yttrium orthotantalate (Pmma)
functional: PET-OMAD-S (machine-learned potential)
relative energy vs. Pmn21 ordering: 165.2 meV per atom

Sn2SSe (P21/m)
functional: DFT (PBE)
remark: doubtful: it includes the strain energy of another functional's geometry
relative energy vs. Pmn21 ordering: -0.208 meV per atom

ordered GeS₀.₅Se₀.₅ (P2₁/m)
functional: LDA (VWN)
remark: doubtful: it includes the strain energy of another functional's geometry
relative energy vs. Pmn21 ordering: -0.953 meV per atom

ordered WS₀.₅Se₁.₅ (P3m1)
functional: GFN1-xTB (tight binding)
relative energy vs. Pmn21 ordering: 7.825 meV per atom

ordered Ga₀.₅Al₀.₅As (Cm), P3m1-ordered
functional: DFT (PBEsol)
remark: doubtful: it includes the strain energy of another functional's geometry
relative energy vs. Pmn21 ordering: -0.311 meV per atom